A neutral vacant nickel site in Ni₄ZrHf (space group No. 216) (24-atom cell) was studied in GGA-PBEsol, where its DOS near E_F (about ±0.4 eV) equals 0.935 states/eV per atom.